[r²SCAN+U] monoclinic Co5Ba5O13F (space group Cc, No. 9): electron density-of-states effective mass = 3.8 m₀, conduction band effective density of states N_c at 300 K = 1.9e+20 cm⁻³, energy offset of the next same-spin conduction band = 0.20 eV, effective mass of holes = 19 m₀, density-of-states mass m_d* for holes = 6.8 m₀, valence band effective density of states N_v at 300 K = 4.4e+20 cm⁻³
[r²SCAN+rVV10] monoclinic TcBaBr6 (space group C2/m, No. 12): electron density-of-states effective mass = 4.6 m₀, conduction band effective density of states N_c at 300 K = 2.5e+20 cm⁻³, energy offset of the next same-spin conduction band = 0.09 eV, effective mass of holes = 1.3 m₀, density-of-states mass m_d* for holes = 1.4 m₀, valence band effective density of states N_v at 300 K = 4e+19 cm⁻³